Computed values

compound, space group, case, functional, remark, result
Ta6MoW4Co, Imm2, -, PET-OMat-S (machine-learned potential), -, "speed of sound (shear waves, polycrystal) 2.230 km s⁻¹; θ_D from elastic constants 292.0 K"
FePd2Cu(100) surface, I4/mmm, film 7.8 angstroms in thickness, HSE06, "doubtful: the cells may be in different spin or electronic states, so their differences needn't come from the stated change", net magnetic moment μ 0.99 μB per atom
PtPdAuBi, F-43m, "neutral Bi vacancy, 32-atom cell, from the pure elements", PET-OMAD-S (machine-learned potential), -, energy of formation 1.20 eV
Ge2Se3, R-3m, "Sb substituting for Se (6-fold site), 1 in 21", LDA, -, electronic density of states near the Fermi level (within about 0.4 eV) 0.423 states/eV per atom
CrPd4Au4(100) surface, I4/mmm, film 8.4 angstroms in thickness, BEEF-vdW, not the ground state, work function 5.07 eV
Hf3Cu6Ga5, C2/m, "neutral Hf vacancy (17-fold site), 28-atom cell, from the pure elements", BLYP, doubtful: it includes the strain energy of another functional's geometry, energy of formation 1.86 eV
Ca4GeTeSe4, I4/m, -, PBEsol, -, atomic volume 25.8 Å3/atom
Mo4BSi(101) surface, P4/mcc, film 5.5 angstroms in thickness, r2SCAN, -, surface energy γ 2.67 J m⁻²
InGa2P2Sb, Cm, "neutral Ga vacancy (next to 2 P and 2 Sb), 36-atom cell, from the pure elements", PET-OMat-S (machine-learned potential), -, energy of formation 2.43 eV
Cu3Al4, R-3m, "(11-20) surface, 7.0 Å film", EAM (force field), -, surface energy γ 1.34 J m⁻²
Sc6GaN7, I4/mmm, -, r²SCAN+rVV10, -, calculated largest gap near E_F 0.417 eV; calculated E_gap (HOMO-LUMO) 0.417 eV
Sc2ZrN3(10-10) surface, P-3m1, film 11.0 angstroms in thickness, r2SCAN, -, work function 3.95 eV
SnSi6C, P1, "neutral antisite Si on the C sublattice (SiC), 32-atom supercell, elemental reference states", PET-OMat-S (machine-learned potential), -, energy of formation -0.79 eV
VW3, Immm, -, PET-OMAD-S (machine-learned potential), -, modulus of rigidity (Hill average) 99.28 GPa; Young's modulus (Voigt–Reuss–Hill average) 264.9 GPa; single-crystal elastic constant C11 398.1 GPa; single-crystal elastic constant C12 201.8 GPa; single-crystal elastic constant C13 197.8 GPa; single-crystal elastic constant C33 402.0 GPa
Fe, R-3m, -, AM05, -, electronic density of states near the Fermi level (within about 0.2 eV) 1.251 states/eV per atom; average v_F 3.142 10⁵ m/s
Ni8Ge, I4/mmm, "Cu incorporated on the Ni sublattice (CuNi) (next to 1 Ge and 11 Ni), sublattice concentration 1/24", PBEsol, -, substitutional energy 0.17 eV
LaCo2As2(101) surface, I4/mmm, film 7.5 angstroms in thickness, WC, doubtful: it includes the strain energy of another functional's geometry, surface energy γ 1.26 J m⁻²
La2Fe2GeSi, P4mm, "Ga substituting for Si, 1 in 4", PBEsol, -, electronic density of states near the Fermi level (within about 0.4 eV) 0.959 states/eV per atom
ordered Cu2ZnSi0.5Ge0.5S2Te2, Amm2, -, r2SCAN, -, D_calc 5.222 g/cm³; average nearest-neighbor distance ⟨d_NN⟩ 2.354 Å; lattice parameter a 7.887 Å; b-axis length 8.074 Å; cell length c 11.23 Å; average nearest-neighbor distance around Ge (CN = 4) 2.444 Å
Zn3Al, P4/mmm, -, PBEsol, -, single-crystal elastic constant C33 152.9 GPa; single-crystal elastic constant C44 8.95 GPa; ν_H 0.378
IrPTe(010) surface, Pca21, film 6.1 angstroms in thickness, PBEsol, -, CBM depth below vacuum 4.32 eV
GaAlS3, -, sheet, HSE06, -, calculated largest gap near E_F 3.956 eV; calculated E_gap (HOMO-LUMO) 3.956 eV
Au3GeSb(100) surface, P-1, film 8.5 angstroms in thickness, HSE06, doubtful: it includes the strain energy of another functional's geometry, surface energy γ 0.49 J m⁻²
CrIr2Rh, Ama2, -, r²SCAN+rVV10, -, net magnetic moment μ 0.32 μB per atom
BaAg2SnSe3Te, P1, "Zn substituting for Ag (site 1 of 2), 1 in 8", PBEsol, -, substitutional energy 0.07 eV
AgRhF5, C2/c, "neutral F vacancy (site 2 of 3), 28-atom cell", optPBE-vdW, -, electronic density of states near the Fermi level (within about 0.4 eV) 0.690 states/eV per atom; spin polarisation near the Fermi level -26.79 %; net μ_spin per cell 2.841 μB; maximum local spin moment 0.450 μB
Nb3V(110) surface, Fm-3m, film 9.1 angstroms in thickness, r2SCAN, -, electronic density of states near the Fermi level (within about 0.2 eV) 1.392 states/eV per atom
Ge2SiN4, R3m, -, PBEsol, -, total (electronic + ionic) dielectric constant 15.0
CaPS3, R-3, "ultrathin sheet, 4L", HISS, -, "calculated direct gap E_g,dir 4.431 eV; hole conductivity effective mass (directional harmonic mean) 2.301 m_e"
WMo2O8, -, ultrathin sheet, r2SCAN, -, work function 5.80 eV
4Hc-TaSe2, -, -, HSEsol, -, electronic density of states near the Fermi level (within about 0.4 eV) 0.553 states/eV per atom
Hg3STe2(100) surface, Cmc21, film 13.4 angstroms in thickness, SG4, -, valence band maximum below the vacuum level 4.98 eV